Simulation summary

Pd7Ni5, (100)-cut slab, ~11 Å thick, outermost Ni replaced by Co / PBEsol / magnetization M 0.60 μB per atom
In2S3 in Imm2, orthorhombic, (110) surface, t_film = 11.2 Å / HISS / EA 4.40 eV